First-principles data

crystal & symmetry & theory & result \\
\hline
Li5ReN4 & #59 & PBEsol & E_onset (α = 10 μm⁻¹) 3.276 eV; power reflection coefficient at 589 nm 20.10 %; refractive index n (λ = 589 nm) 2.625; optical constant k at λ = 589 nm 0.000; refractive index n (λ = 193 nm) 2.403; optical constant k at λ = 193 nm 1.020 \\
NaAg5As2S8 & #6 & M08-HX & E_onset (α = 10 μm⁻¹) 4.822 eV; power reflection coefficient at 589 nm 13.86 %; refractive index n (λ = 589 nm) 2.186; refractive index n (λ = 193 nm) 2.623; optical constant k at λ = 193 nm 0.518 \\
ilmenite CdTiO3 & #148 & r2SCAN & E_onset (α = 10 μm⁻¹) 3.864 eV; power reflection coefficient at 589 nm 16.94 %; refractive index n (λ = 589 nm) 2.399; optical constant k at λ = 589 nm 0.000; refractive index n (λ = 193 nm) 2.137; optical constant k at λ = 193 nm 1.155 \\
Mg2Ag4SnGeSe8 & #5 & r²SCAN-L & E_onset (α = 10 μm⁻¹) 1.744 eV; power reflection coefficient at 589 nm 27.30 %; refractive index n (λ = 589 nm) 2.650; optical constant k at λ = 589 nm 1.122; refractive index n (λ = 193 nm) 2.071; optical constant k at λ = 193 nm 1.795 \\
BaAg2O2 & I41/amd & HSE06 & E_onset (α = 10 μm⁻¹) 3.600 eV; power reflection coefficient at 589 nm 15.87 %; refractive index n (λ = 589 nm) 2.324; optical constant k at λ = 589 nm 0.000; refractive index n (λ = 193 nm) 1.756; optical constant k at λ = 193 nm 1.382 \\
Ba3AsPS8 & #156 & PBEsol & E_onset (α = 10 μm⁻¹) 2.900 eV; power reflection coefficient at 589 nm 22.27 %; refractive index n (λ = 589 nm) 2.782; optical constant k at λ = 589 nm 0.111; refractive index n (λ = 193 nm) 2.105; optical constant k at λ = 193 nm 1.946 \\
Ba2Sn3O8 & #12 & HSE06 & E_onset (α = 10 μm⁻¹) 5.311 eV; power reflection coefficient at 589 nm 8.843 %; refractive index n (λ = 589 nm) 1.846; optical constant k at λ = 589 nm 0.000; refractive index n (λ = 193 nm) 2.099; optical constant k at λ = 193 nm 0.330 \\
Mg2AgGaS4 & #121 & TASK & E_onset (α = 10 μm⁻¹) 4.357 eV; power reflection coefficient at 589 nm 12.53 %; refractive index n (λ = 589 nm) 2.095; optical constant k at λ = 589 nm 0.000; refractive index n (λ = 193 nm) 2.503; optical constant k at λ = 193 nm 0.696 \\